{"formula": "CrCu3TeSe3", "sg": "R3m", "xc": "DFT-PBEsol", "energy of mixing from CrCu3Se4 and CrCu3Te4 in the P-43m structure [meV/atom]": -0.793, "Poisson's ratio (Hill average)": 0.292, "longitudinal speed of sound in a polycrystal [km/s]": 3.269, "transverse speed of sound in a polycrystal [km/s]": 1.772, "elastic Debye temperature [K]": 210.7}